First-principles data

PBE+D3(BJ) predicts that the point defect Sb_Se in MoTiSe2Te2 (P-6m2, #187) (1 in every 8, with -0.8% equibiaxial strain parallel to (0001) in the ordered crystal's frame) has a lattice parameter a of 3.381 angstrom, a c of 13.35 angstrom, a doped-site bond distance d_avg, averaged over the 3 nearest neighbours of 2.739 angstrom and a relative change in mean atomic volume of -0.095 %.
As measured, bulk MgSe (zincblende, F-43m) has a band gap of 4.0 eV. HSE06@PBE gives a B4 magnesium selenide(11-20) slab (film thickness 10.5 Å) a computed min. direct gap of 3.737 eV.
PBE0@PBE gives the point defect As_P^{0} in Ga3As2P (I-4m2, #119) (periodic cell with 30 atoms) a computed largest gap near EF of 2.298 eV and a computed HOMO-LUMO gap of 2.298 eV.
WC predicts that a MoTiC2(11-20) slab (R-3m, #166) (film thickness 7.6 Å) has an electronic density of states near the Fermi level (within about 0.2 eV) of 0.576 states/eV per atom.